Cu2CdSn (space group P-6m2, hexagonal)
functional: PBE
density of electronic states g(E) within roughly 0.2 eV on either side of the Fermi level: 0.469 states/eV per atom
average Fermi velocity: 9.458 10⁵ m/s

Fe3Co2Pd (space group P4/mmm, tetragonal)
functional: PBEsol
density of electronic states g(E) within roughly 0.2 eV on either side of the Fermi level: 0.710 states/eV per atom
degree of spin polarisation around E_F: -57.85 %
max. atomic spin moment m_s: 2.891 μB

SiGeO4 (space group Cmmm, orthorhombic), -1.5% uniaxial strain parallel to [001]
functional: PBE
largest O–ligand distance in the first coordination shell: 1.967 angstrom
mean transverse normal strain: 0.522 %

boron monophosphide (space group P63/mmc, hexagonal)
functional: rVV10
polycrystalline shear modulus in the Voigt-Reuss-Hill approximation: 46.53 GPa
polycrystalline Young's modulus (Hill): 114.2 GPa
C11: 393.5 GPa
C12: 103.2 GPa
C13: -0.68 GPa
C33: 29.45 GPa
measured: BP (F-43m): shear modulus = 136 GPa, Young's modulus = 324 GPa